Calculated properties

When w-boron nitride (P6_3mc) (uniaxially strained by -1.5% along [0001]) is calculated with LDA, the hole conductivity effective mass (directional harmonic mean) is 0.753 m₀, the total energy per atom referenced to zero strain is 4.524 meV atom⁻¹ and the uniaxial tensile stress (negative in compression) is -17.06 GPa.
When ZrSiC2 (P3m1) is calculated with PET-OMat-S+D3(BJ) (machine-learned potential), the wavenumber of the lowest-lying optical phonon at the Brillouin zone centre (negative if imaginary) is -28.58 1/cm.